Computed values

[r2SCAN+U] CoSb₂O₆ [P3̄1m]: mean on site force constant (Co) = 111 N/m, mean on site force constant (Sb) = 601 N/m, mean on site force constant (O) = 243 N/m